Simulation summary

ordered K₀.₅Na₀.₅Ta₀.₅Nb₀.₅O₃ (space group Pmmm, #47), (100) in-plane biaxial strain of -1.6% by PBEsol => V/N 12.2 Å³ per atom
Co1 Ni4 Si10 (space group Immm, #71), (100) in-plane biaxial strain of -2% by PET-OMat-S (machine-learned potential) => V/N 12.9 Å³ per atom
Hf1 Nb1 O8 Ti2 (space group Cmm2, #35), external pressure of 10 GPa by PBEsol => V/N 10.8 Å³ per atom
Zr2SbSi3 (space group C2/m) by PBE => V/N 18.6 Å³ per atom
Co7 Mn1 O12 (space group P-1, #2) by PBE+U => V/N 9.0 Å³ per atom
ordered CrW₀.₅Mo₀.₅N₂ (space group P3m1, #156), (0001) in-plane biaxial strain of -3% by SevenNet-l3i5 (machine-learned potential) => V/N 9.0 Å³ per atom
AgCu2Sn (space group Fm-3m), +4.5% biaxial strain in the (111) plane by PBE => V/N 17.3 Å³ per atom
ordered Hg₀.₅Cd₀.₅S₀.₇₅Se₀.₂₅ (space group P3m1, #156) by r2SCAN => V/N 26.7 Å³ per atom
ordered Sn₀.₂Ge₀.₈Se (space group Cm, #8), (001) in-plane biaxial strain of -3% by SCAN => V/N 23.8 Å³ per atom
ordered ZnTe₀.₂₅Se₀.₇₅ (space group P-43m, #215), external pressure of 2 GPa by PBE => V/N 24.2 Å³ per atom
Al2Te3 (space group R3) by PET-OMAD-S (machine-learned potential) => V/N 30.9 Å³ per atom
Ag1 Au4 Pd1 (space group P-6m2, #187) by PBE => V/N 17.8 Å³ per atom